Calculated properties

With PBEsol on r2SCAN geometries, we obtain for Mo_Ta substitutional defect in amorphous Ta4N (avg. over sites) (remark: not checked against measurements; a learned potential made the glass; some hops differ from the host atom's; sites were chosen for an easy hop of the host's atom) a binding energy to a neighbouring Ta vacancy (positive if they attract) of -0.15 eV and an activation energy of the vacancy hop relative to Ta's own (barrier difference less binding) of 0.42 eV.

With optB88-vdW//r2SCAN+rVV10, we obtain for dimethylbis(methylcyclopentadienyl)hafnium adsorbed on a full inhibitor layer of acetylacetone (enol) (bound by Hacac + NH2* → C5H7O2* + NH3; 3.4 per nm²) on a-Si3N4 with an areal density of 4.3 per nm² for NH2 and 4.3 per nm² for NH (1.16 nm² periodic slab model) (remark: not checked against measurements; one patch of a glass that a learned potential made; the slab has a lower form) a molecular adsorption energy (negative if bound) of -0.98 eV.